Simulation summary

CaSiO3 (P21/m) | DFT (r2SCAN) | shear modulus: 41.4 GPa | Young's modulus: 109 GPa | Poisson ratio: 0.31 | density: 2.94 g/cm³ | hydrostatic bulk modulus: 94.9 GPa | universal anisotropy index: 0.74 [observed: CaSiO3 (perovskite, Pm-3m): bulk modulus = 232 GPa (298 K, isothermal); CaSiO3 (wollastonite, P-1): density = 2.85 g/cm³ (mineral specific gravity)]
K3Yb(SO4)3 (Cc) | DFT (r2SCAN) | shear modulus: 18.9 GPa | Young's modulus: 48.0 GPa | Poisson ratio: 0.27 | density: 3.33 g/cm³ | hydrostatic bulk modulus: 33.7 GPa | universal anisotropy index: 0.35
Y2ScRhAl3Ge2 (Amm2) | DFT (r2SCAN) | shear modulus: 75.9 GPa | Young's modulus: 183 GPa | Poisson ratio: 0.21 | density: 5.39 g/cm³ | hydrostatic bulk modulus: 103 GPa | universal anisotropy index: 0.29
CoFeS4 (P21/c) | DFT (r2SCAN) | shear modulus: 98.0 GPa | Young's modulus: 235 GPa | Poisson ratio: 0.20 | density: 4.94 g/cm³ | hydrostatic bulk modulus: 130 GPa | universal anisotropy index: 0.20
Sm2MnGa6 (Fm-3m) | DFT (r2SCAN) | shear modulus: 47.4 GPa | Young's modulus: 119 GPa | Poisson ratio: 0.25 | density: 7.53 g/cm³ | hydrostatic bulk modulus: 80.3 GPa | universal anisotropy index: 0.60
Fe7Co2 (P-3m1) | DFT (r2SCAN) | shear modulus: 99.6 GPa | Young's modulus: 255 GPa | Poisson ratio: 0.28 | density: 8.19 g/cm³ | hydrostatic bulk modulus: 195 GPa | universal anisotropy index: 0.46
Ta4W5 (P-3m1) | DFT (r2SCAN) | shear modulus: 89.7 GPa | Young's modulus: 242 GPa | Poisson ratio: 0.35 | density: 18.2 g/cm³ | hydrostatic bulk modulus: 264 GPa | universal anisotropy index: 0.28
CuPdSe (C2/m) | DFT (r2SCAN) | shear modulus: 24.1 GPa | Young's modulus: 66.8 GPa | Poisson ratio: 0.39 | density: 8.45 g/cm³ | hydrostatic bulk modulus: 94.8 GPa | universal anisotropy index: 1.5